We ran DFT (PBEsol) on a (101)-oriented slab of intermetallic Pt₃Ga (~9 Å thick) and found that its lattice parameter a is 5.472 Å, its b lattice parameter is 5.522 Å, its nearest-neighbor distance averaged over all atoms is 2.575 Å and its vertical height h between the lowest and highest atoms is 6.963 Å.